Computed values

PBEsol gives Ta3Ir (Pm-3n) a volume per atom of 16.7 Å³ per atom. r2SCAN predicts that a selenium substitutional on antimony (site 2 of 5) in BeSb2 (C2/c, no. 15) (1 in 32) has a substitutional energy of -0.01 eV. r2SCAN predicts that neutral antisite tin on the palladium sublattice in CuPd2Sn (P4/mmm, no. 123) (32-atom cell) has a mean radial displacement of the defect's first coordination shell (positive outward) of 0.041 angstrom and a maximum change in position of a host atom of 0.198 angstrom. PBEsol gives the (110) surface of SrAuBi (F-43m) (12.5 Å film) a surface formation energy of 0.64 J m⁻². r2SCAN gives a (100) film of Ti2Pd2Ag (about 15 Å thick (on the ordered crystal's own axes), with Cu for the outermost Pd) a net magnetic moment μ of 0.25 Bohr magnetons per atom. PBEsol predicts that a lutetium substitutional on lanthanum in CuGe2La2Ni (P-6m2, no. 187) (1 in 8) has an electronic density of states near the Fermi level (within about 0.4 eV) of 0.719 states/eV per atom. HSE06@PBE gives barium diselenide (BaSe2) (C2/c, no. 15) a computed Eg of 1.35 eV. HSE12+SOC predicts that a two-dimensional (2D) nanosheet of S3SeTaW (Pm, no. 6) (3 layers) (remark: doubtful) has a vacuum work function of 5.73 eV. r2SCAN gives LaRu2Sb2 (Fmmm, no. 69) an electronic density of states near the Fermi level (within about 0.4 eV) of 0.479 states/eV per atom. HSEsol gives the (11-20) surface of TiWN2 (P3m1) (4.6 Å film) (remark: doubtful) an electron affinity (EA) of 3.41 eV. MACE-MPA-0 (machine-learned potential) gives a sodium substitutional on zirconium in AgZn2Zr (P4/mmm, no. 123) (1 in 8) (remark: doubtful: it relaxed to a cell whose proportions differ from the given one's by over 8%) a substitutional energy of 1.46 eV. PBEsol gives Ge2Nb2Ta (P4/mbm, no. 127) a volume per atom of 16.3 Å³ per atom. PBEsol predicts that a neutral Al vacancy in a sheet of GaAlSe3 (60-atom cell) (remark: doubtful: the cell isn't fully relaxed) has a vacuum work function of 6.00 eV. HSE12s gives a neutral Sc vacancy (6-fold site) in Sc3Fe4Ge2Si2 (Immm) (33-atom cell) (remark: not the ground state; doubtful: the run may have ended in a false, metastable or unconverged electronic or spin state) an electronic density of states near the Fermi level (within about 0.4 eV) of 0.345 states/eV per atom, a spin polarization near the Fermi level of -26.23 %, a total magnetization of the cell of 34.76 Bohr magnetons and a maximum local spin moment of 3.260 Bohr magnetons. PBEsol predicts that Nb2Ta8Zr (C2/m, no. 12) has a frequency of the lowest Γ-point optical mode (negative values denote imaginary frequencies) of 66.88 cm^-1. PBEsol gives the (10-10) face of AlIrTa (P-62m, no. 189) (12.8 Å film) a surface formation energy of 2.80 J m⁻². OFR2 gives a neutral vacancy on the platinum sublattice (site 1 of 4) in Ca2P3Pt7Sc (I-4m2, no. 119) (26-atom cell) an electronic density of states near the Fermi level (within about 0.4 eV) of 0.352 states/eV per atom. PBEsol gives Ag2NiZn5 (I4/mmm, no. 139) an electronic density of states near the Fermi level (within about 0.4 eV) of 0.276 states/eV per atom. MS1 predicts that a neutral native hydrogen interstitial in CsH6KSi (F-43m, no. 216) (72-atom cell, from the pure elements) (remark: doubtful: it includes the strain energy of another functional's geometry) has a defect formation energy of 1.42 eV. r2SCAN+SOC gives the (110) face of CN2NbTi2 (I4mm, no. 107) (4.3 Å film) an electronic density of states near the Fermi level (within about 0.2 eV) of 0.378 states/eV per atom. BEEF-vdW predicts that Li3Ba3SbBi2 (P-62m) has a direction-averaged hole mass mh (harmonic mean) of 0.195 m_0. HSE06 predicts that neutral antisite platinum on the magnesium sublattice in Mg2Pt3Si (R-3m, no. 166) (24-atom cell, from the pure elements) (remark: doubtful: it includes the strain energy of another functional's geometry) has a defect formation energy of 1.29 eV. TM gives the (10-10) face of CuIn3Ir2Mg3 (P-62m, no. 189) (13.2 Å film) a vacuum work function of 4.15 eV. MACE-MPA-0+D3(BJ) (machine-learned potential) predicts that W2Mo3S6Se4 (Cm) has a volume per atom of 18.7 Å³ per atom.